| Crystal | Functional | Result |
|---|---|---|
| high-k/metal gate stack of TiC over 2.1 nm HfO2 over 0.5 nm SiO2 with 3 C incorporated in the oxygen plane and 4 Hf in the contact plane | Our DFT code (LDA) | threshold voltage 0.566 V; log10 of the gate leakage -5.57 A/cm²; channel charge 2.16 10¹²/cm²; effective work function 4.77 eV; work of separation 9.29 J/m² |
| MoC/1.8 nm HfO2/0.4 nm SiO2 gate stack (cap plane: 1 La, O plane: 3 N) | VASP (PBE) | threshold voltage 0.618 V; log10 of the gate leakage -3.86 A/cm²; effective work function 4.81 eV |
| TiN gate on the HfO2/SiO2 dielectric bilayer (2.2 nm/0.7 nm) with 3 O-plane and 4 contact-plane sites unoccupied and a cap plane containing 2 aluminum and 1 zirconium atoms | Our DFT code (PBE) | threshold voltage 0.523 V; log10 of the gate leakage -7.00 A/cm²; channel charge 2.29 10¹²/cm²; effective work function 4.73 eV; work of separation 7.10 J/m² |
| WC gate on 2.3 nm HfO2 with a 0.7 nm SiO2 interfacial layer and 3 N in the oxygen plane | Our DFT code (LDA) | threshold voltage 0.143 V; log10 of the gate leakage -5.40 A/cm²; effective work function 4.35 eV; work of separation 7.36 J/m² |